Calculated properties

According to DFT (PBE), a (10-10)-oriented AgCo surface [No. 166] (3.9-Å-thick slab) has a density of states within about 0.2 eV of the Fermi level of 1.627 states/eV per atom, a spin polarisation near the Fermi level of -80.34 % and a largest spin moment on one atom of 1.932 μB.